DFT results

rhombohedral SbBS (R-3m, no. 166) / HSE06 (remark: doubtful: it includes the strain energy of another functional's geometry) / formation energy: 0.50 eV per atom
YMn3Zn9 (C2/m) / SevenNet-0 (machine-learned potential) (remark: not the ground state) / volume: 15.4 Å³ per atom
orthorhombic CuFe2Ba3O8 (Pmmm, no. 47) / r2SCAN-L / density of states within about 0.4 eV of the Fermi level: 0.252 states/eV per atom / spin polarisation near the Fermi level: -20.96 % / largest spin moment on one atom: 3.141 μB
tetragonal GaAuS2 (I-42d, no. 122) / r²SCAN / electron effective mass: 0.08 electron masses
BaWO4 (I41/amd) / PBEsol / volume: 19.0 Å³ per atom
BaMnOsO6 (P312), -4.5% biaxial strain in the (0001) plane / HSEsol / calculated band gap: 0.00 eV
cubic Cd3V (Pm-3m, no. 221), uniaxial [110] strain of -1.5% / AM05 (remark: not the ground state) / calculated band gap: 0.00 eV
cubic TaPb2ScO6 (Fm-3m, no. 225), under 12 GPa pressure / PBEsol / hole mass (harmonic mean over directions): 0.416 m_e